Computed values

According to scalar-relativistic PBE0, a free pair of neutral nitrogen and barium atoms (lowest electronic state found, head-on collision, vs. center-of-mass energy) (remark: not checked against measurements) has a distance of closest approach r0 at E = 1 eV of 1.524 Å, a distance of closest approach r0 at E = 3 eV of 1.455 Å, a distance of closest approach r0 at E = 10 eV of 1.317 Å, a distance of closest approach r0 at E = 30 eV of 1.142 Å, a distance of closest approach r0 at E = 100 eV of 0.914 Å and a distance of closest approach r0 at E = 300 eV of 0.680 Å.
According to rev-vdW-DF2, gaseous Ti(C5H5)2Cl2 (from the crystal with space group P-1, 4 formula units per primitive cell, hypothetical packing copied from the Zr analogue) has a μ of 4.73 D, a minimum harmonic wave number of 27 1/cm, a mean distance between bonded titanium and chlorine atoms of 2.329 Å and a mean distance between bonded titanium and carbon atoms of 2.404 Å.
According to ωB97M-V/SMD//B3LYP-D4, the aqueous cleavage of the Si-O bond of SiF3-OSi(OH)3 (a cluster model of SiO2) by water (helped by NH4⁺) (with 3 extra explicit water molecules and 1 M etchant, via an associative route) (remark: this method missed its lab check) has an electronic energy of the entrance-channel complex relative to the separated-reactant asymptote of -53.3 kJ/mol, a relative electronic energy of TS1 (Si–O bond forming, separated reactants = 0) of -46.2 kJ/mol, a first-intermediate (adduct) electronic energy relative to the free reactants of -61.9 kJ/mol, an Eel(TS2, H transfer) − Eel(separated reactants) of -52.2 kJ/mol, an Eel(INT2, adduct) − Eel(separated reactants) of -69.7 kJ/mol and an electronic energy of the third transition state (hydrogen transfer) with respect to the separated reactants of -34.7 kJ/mol.
At the r²SCAN-D4//ωB97X-D3(BJ) level, the gas-phase dissociative electron attachment e⁻ + SiMe2(NH2) → SiMe(NH2) + CH3⁻ (remark: not checked against measurements) shows a thermodynamic energy threshold E_thr at 0 K of 2.30 eV.